First-principles data

Calculations on the reaction Si-C + HCl → Si-Cl + H-C of one molecule with one Si-C bond in a-SiOC (9 at.% C, H-free, Si42C10O64 supercell) (at one 1.89 Å bond picked as typical, with the attacked Si bonded to 2 O and 2 C, and the leaving C to 4 Si at angles of 82°, 112° and 120° to the bond, before the molecule comes) with r2SCAN+rVV10 (remark: the glass is a bond-switching model) yield a Bader charge of the attacked Si of 3.03 e and a Bader charge of the leaving C of -2.74 e. With r2SCAN+rVV10, we obtain for the reaction Si-O + H2S → Si-SH + H-O of one molecule with one Si-O bond in amorphous HfSiO4 network (unreacted host alone, at one 1.6 Å bond selected for a low saddle-point energy, between the attacked Si (bonded to 4 O) and the leaving O (bonded to 2 Si, bond angle 130°)) (remark: a learned potential made the glass) a Bader charge of the attacked Si of 3.25 e and a Bader charge of the leaving O of -1.63 e. With r2SCAN+rVV10, we obtain for the reaction Si-O + CH3OH → Si-OCH3 + H-O of one molecule with one Si-O bond in phosphosilicate glass with one P to eight Si (modelled as Si32P4O74) (at one 1.61 Å bond picked as typical, with the attacked Si bonded to 4 O, and the leaving O to 2 Si at an angle of 162° to the bond, at the transition state) (remark: the glass is a bond-switching model) a Bader charge of the attacked Si of 3.26 e, a Bader charge of the leaving O of -1.50 e, a Bader charge of the molecule's O of -1.36 e and a Bader charge of the transferred H of 0.65 e. With r2SCAN+rVV10, we obtain for the reaction Si-Si + HCl → Si-Cl + H-Si of one molecule with one Si-Si bond in amorphous Si44O66 cell representing SiOₓ at x = 1.5 (encounter complex, one 2.37 Å Si–Si bond taken as typical, attacked Si bonded to 3 O and 1 Si, leaving Si to 2 O and 2 Si angled at 99°, 109°, 117° from the bond) (remark: the glass is a bond-switching model) a Bader charge of the attacked Si of 2.25 e, a Bader charge of the leaving Si of 1.93 e, a Bader charge of the molecule's Cl of -0.44 e and a Bader charge of the transferred H of 0.42 e. Calculations on the reaction Si-O + CH3OH → Si-OCH3 + H-O of one molecule with one Si-O bond in amorphous SiOCN with 11 at.% H (Si40O40N18C10H14 model) (single typical bond, r = 1.64 Å, empty glass: target Si bonded to 2 O and 2 C, leaving O to 2 Si, inclined 120° to the bond) with r2SCAN+rVV10 (remark: the glass is a bond-switching model) yield a Bader charge of the attacked Si of 2.98 e and a Bader charge of the leaving O of -1.63 e. Calculations on the reaction Si-O + H2S → Si-SH + H-O of one molecule with one Si-O bond in amorphous SiO2 containing one OH for every six silicon atoms (simulated as Si36O75H6) (before the reactant molecule is introduced, at a 1.61 Å bond chosen as representative, target Si bound to 4 O, leaving-group O shared by 2 Si with a bridging angle of 156°) with r2SCAN+rVV10 (remark: the glass is a bond-switching model) yield a Bader charge of the attacked Si of 3.27 e and a Bader charge of the leaving O of -1.63 e.